DFT results

Crystal, Symmetry, System, Theory, Cell volume per atom [Å³/atom]
Hf4CB3, Pm-3m, -, DFT-r2SCAN, 13.6
sodium nickel zinc oxide (Na2NiZnO4), P2/m, +1.2% [100] uniaxial strain, r2SCAN+rVV10, 10.0